First-principles data

According to LC-ωPBE, an O vacancy near the interface of monoclinic HfO2(001) on amorphous SiO2 (2.2 Å into the amorphous SiO2 from interface 1, total charge 0, reaction: among the atoms of Si-Si + a free H atom, a step that breaks Si-Si and Si-O and forms Si-H) (remark: one path at one site in one model; a more direct path may be much lower; not checked against measurements) has an energy of the transition state relative to the neutral site alone and a free H atom of 0.13 eV. According to LC-ωPBE, near-interface oxygen vacancy in a-SiO2/a-InGaZnO4, structural model 2 (5.4 Å into the amorphous SiO2 from interface 1, total charge 0, reaction: Si-Si + a free H atom → Si• + H-Si, or a bridge of H) (remark: one path at one site in one model; a doubtful saddle; no saddle lies above both ends; not checked against measurements) has an energy of the transition state relative to the neutral site alone and a free H atom of 0.20 eV. At the LC-ωPBE level, regular Si-O bond near the a-La2O3/a-SiO2 interface (2.7 Å into the amorphous SiO2 from interface 1, total charge 0, reaction: Si-O + a free H atom → Si• + H-O) (remark: one path at one site in one model; an end point may not be fully relaxed; may include a change elsewhere in the stack; more than one step, with one saddle converged; not checked against measurements) shows an energy of the transition state relative to the neutral site alone and a free H atom of 0.36 eV.